## HfTiGeSi3 (C2), (100) surface, 6.5 Å film
DFT (r2SCAN) results
surface formation energy: 1.8 J/m^2

## ordered AlP0.5Sb0.5 (R3m, No. 160), (11-20) surface plane, slab thickness = 8.2 Å
MACE-MPA-0 (machine-learned potential) results
surface formation energy: 0.5 J/m^2